Calculated properties

r2SCAN+U run on Co3Ni3O16Te2 [Cm, monoclinic] finished: states at Fermi level with spin-orbit coupling = 0.22 per eV per atom
DFT-r2SCAN run on Au2Cu2Ni [C2/m, monoclinic] finished: volume = 13.7 Å³/atom
DFT-r2SCAN run on As3Pd4Se5 [R3, rhombohedral] finished: elastic constant (C15) = -0.6 GPa
DFT-r2SCAN run on Al2CoSc [Pnma, orthorhombic] finished: resistivity times mean free path along worst axis = 98.9 ×10⁻¹⁶ Ω m²
DFT-HSE06 run on Cu3K3S8Ta2 [C2/c, monoclinic] finished: calculated least direct gap = 3.33 eV, calculated band gap with spin-orbit coupling = 3.17 eV, calculated least direct gap with spin-orbit coupling = 3.30 eV
r2SCAN+rVV10 run on In2Se6Zn3 [P3m1, trigonal] finished: mean Bader basin volume (Zn) = 14.7 Å³, mean Bader basin volume (In) = 18.9 Å³, mean Bader basin volume (Se) = 31.4 Å³
r2SCAN+U run on Mn(BF4)2 (manganese(II) tetrafluoroborate) [Pnma, orthorhombic] finished: field gradient Vzz (Mn) = -0.82 ×10²¹ V/m², field gradient's asymmetry (Mn) = 0.85, quadrupole coupling size (Mn) = 6.56 MHz, highest NQR line (Mn) = 1.78 MHz
DFT-r2SCAN run on Sr2IrO4 [I41/acd] finished: colour CIELAB (L*) = 55, colour CIELAB (a*) = -3, colour CIELAB (b*) = -3, colour CIELAB (C*) = 4
DFT-r2SCAN run on BaLa2N4Ti [Cmcm, orthorhombic] finished: electron mass (along a) = 0.42 m_e, electron mass (along b) = 0.59 m_e, electron mass (along c) = 0.72 m_e
DFT-r2SCAN run on ZrIrZn11 [C2/m] finished: wavelength (dip in reflectance) = 470 nm, reflectance (dip in reflectance) = 50 %
DFT-r2SCAN run on F7Na3Y [Cm, monoclinic] finished: mean Bader basin volume (Na) = 8.2 Å³, mean Bader basin volume (Y) = 12.2 Å³, mean Bader basin volume (F) = 16.1 Å³
r2SCAN+U run on Ce2Cl3H [C2/m, monoclinic] finished: electron density of states mass = 4.6 m_e, effective density of conduction states at 300 K = 2.4e+20 per cm³, distance to the next conduction band of its spin = 0.00 eV, hole mass = 4.4 m_e, hole density of states mass = 3.7 m_e, effective density of valence states at 300 K = 1.8e+20 per cm³